Simulation summary

compound  space group  system  method  result
Cd₂SiS₄  I4̄2m  -  r²SCAN  density 3.66 g/cm3; energy relative to the most stable decomposition products -2 meV/atom; crystal binding energy relative to isolated atoms 3.45 eV atom⁻¹
Mg2Ti3O8  P63mc  interstitial Mg  r2SCAN, against HSE06's band edges  ionization energy of the deepest defect level, measured from the nearer band edge 0.61 eV
ordered Sr₀.₂₅Ca₀.₇₅SnO₃  Pm  -  r2SCAN+U, scaled to measurement  r²SCAN+U emission energy Eem of Mn²⁺ 2.00 eV
Zr13Zn2  P-1  (10-1) surface  r²SCAN  E_surf 1.82 J m-2